Computed values

DD-r2SCAN predicts that Mg on Sn's site in rutile SnO2 (P42/mnm) (net spin 3 μB at charge +1 and 2 μB at charge 0) (remark: the same atoms are lower as another defect; the spin is unsure; such values missed their lab check) has an effective harmonic phonon energy of the q = +1 potential energy curve in the +1/0 configuration coordinate diagram of 32 meV, an energy released on relaxing charge state 0 from the equilibrium geometry of charge state +1 to its own of 1.25 eV, a dimensionless Huang–Rhys coupling constant S for the defect relaxing in charge state 0 from its charge +1 geometry of 30, an effective harmonic phonon energy of the q = 0 potential energy curve in the +1/0 configuration coordinate diagram of 36 meV and a luminescence band width at 0 K for capture of an electron by the defect with charge +1 of 0.52 eV.

harmonic transition-state theory on optB88-vdW//rev-vdW-DF2 gives the reaction HCOOH* → COOH* + H* on Ir(111) precovered with 1.9 (MeCp) per nm² (1.61 nm² cell) (remark: the same calculation in rev-vdW-DF2 missed its lab check on clean surfaces' barriers; any barrier to entering the layer is left out) a common logarithm of the reaction probability per surface collision from the gas phase at 300 °C, layer blocking not included of -2.5.

r2SCAN+rVV10 gives the etch step (*N)SiCl3 + HCl(g) + H2O(g) → *NH + H2O(g) + SiCl4(g) (HCl breaking the last Si-N back bond, with H2O as the proton's relay; once the site has reacted with 2 HCl) on β-Si3N4(0001) with 6.0 Cl and 6.0 NH per nm² (1.50 nm² cell) (remark: this method missed its lab check on barriers; includes the strain of a crowded layer) an activation energy from the adsorbed state of 1.45 eV, a transition-state energy minus the sum of the isolated reactant energies of 0.77 eV, a reverse barrier height measured from the adsorbed product state of 2.74 eV and an overall energy barrier (largest increase from any state to a subsequent one, including desorption) of 1.45 eV.

DFT-PBEsol gives the band of the Si-O stretch of OH bonded to Hf and Si (one mode per cell) at the reacting site before the step O-HfCl3* + H → O-HfCl2* + HCl (earlier: HfCl4 binds at O-H and loses Cl as HCl) on Q³ α-cristobalite SiO2(101) surface (4.9 SiOH nm⁻²) (simulation cell of 1.6 nm²) a mean length of the bonds involved in the stretch of 1.685 Å.

LDA on r2SCAN+rVV10 geometries predicts that a free-standing (100) slab of antipolar orthorhombic (Pbca) Hf0.5Zr0.5O2 with 6 cation layers (2 HF adsorbed on each side of the slab per 27 Å² cell, Hf and Zr on alternating planes, indexed to a 10.0 × 5.2 × 5.1 Å bulk cell) (remark: not checked against measurements) has a surface energy σ (mean of both faces, relative to the crystal and free HF at 0 K) of -1.03 J/m^2, a relative energy ΔE taking the bulk m-phase (P21/c) and isolated HF at 0 K as zero of -257.1 meV per cation and a relative energy of the parent bulk polymorph, referenced to bulk monoclinic P21/c of 26.8 meV per cation.

rev-vdW-DF2 gives Co(CO)2(NO)* on Co/Si-terminated CoSi2(110) a net Bader charge of the adsorbate of -1.70 e and a work function change upon adsorption at one adsorbate per 1.21 nm² of 0.52 eV.

LAK on r2SCAN geometries predicts that an In atom (neighbours O at 2.07, 2.08, 2.09, 2.10 and 2.59 Å; nearest metal Ga at 3.14 Å; 2.73 Å from the defect) at interstitial H (charge +1; as a hydroxyl; nearest metals Ga at 2.3 Å, Ga at 2.7 Å, In at 2.7 Å, Ga at 2.8 Å and Ga at 2.9 Å) in amorphous In-Ga oxide (In:Ga = 1:2) (remark: such values missed their lab check, which had only other elements; a learned potential made the glass; includes a lasting rearrangement of the glass; the sign means little, as η is near 1) has a C_Q (e²qQ/h) of ¹¹⁵In of -201 MHz and an asymmetry parameter of the nuclear quadrupole interaction of 0.94.

DFT-HSE06 predicts that a P atom (bonded to 1 P at 2.36 Å and 3 In at 2.46 to 2.57 Å; bonded to the added P; 2.2 Å into the InP from the interface) at P on In's site (charge 0; 0.4 Å into the InP from the interface) in a stack of Al2O3 on In-terminated InP(001) (remark: one small model of the interface; this charge may be bound only by the small cell) has a ground-state intrinsic atomic orbital charge q_IAO of P of -0.28 e.

RPBE//r2SCAN+rVV10 gives the reaction HF(g) → F(surface) + 1/2 H2(g) on ruthenium (10-10) surface, bare before adsorption, with 2.2 × 10¹⁴ F atoms/cm² adsorbed (cell area 0.92 nm²) (remark: r2SCAN+rVV10 missed its lab check; not fully relaxed; r2SCAN+rVV10's magnetism here may be an artefact) an average ΔE of reaction over the coverage range from zero to the present coverage of -0.38 eV.

HSE06 on r2SCAN geometries predicts that an In atom (bonded to 6 O; 3.07 Å from the defect) at an O vacancy with one H 2.2 Å away (charge -1; as H on metal; the missing O was bonded to 2 In and 1 Zn; the metals nearest to the vacant site are In at 1.6 Å, Zn at 1.7 Å, In at 2.4 Å, Ga at 3.3 Å and In at 3.5 Å) in amorphous In-Ga-Zn-O (In:Ga:Zn = 3:1:1) (remark: such values missed their lab check, which had only other elements; a learned potential made the glass; it may ionize in a larger cell; metals trap two of the electrons, and in HSE06 such forms are almost never as stable as charge +1) has a C_Q (e²qQ/h) of ¹¹⁵In of 210 MHz.

ωB97M-V/C-PCM//B3LYP-D4 predicts that the aqueous cleavage of the Si-N bond of Si(OSi(OH)3)(OH)2-NHSiH3 (a cluster model of nitride with silica on it) by HF2⁻ with NH4⁺ (3 further explicit waters, etchant at 1 mol/L, its parts already together, associative path) (remark: this method missed its lab check) has a free energy of the pre-reaction complex with respect to the isolated reactants at 25 °C of 8.1 kJ/mol, a Gibbs free energy of the first transition state (Si-F bond formation) relative to the separated reactants at 25 °C of 47.9 kJ/mol, a free energy of the adduct intermediate relative to the isolated reactants at 25 °C of -2.9 kJ/mol, a ΔG‡(TS2) with respect to the separated reactants for Si–N bond scission at 25 °C of -3.9 kJ/mol and a relative Gibbs energy of the post-reaction complex (25 °C, separated reactants as zero) of -38.0 kJ/mol.

RPBE//r2SCAN+rVV10 predicts that the reaction O-H* + BCl3 → O-BCl2* + HCl (first ligand exchange) on hydroxylated monoclinic HfO2(-111), with 2.3 terminal OH, 2.3 bridging OH and 2.3 H2O per nm² (1.31 nm² cell) (remark: not checked against measurements; includes a rearrangement of the surface; other bonds change too) has a pre-reaction adsorption energy (negative = energetically favorable) of -0.72 eV.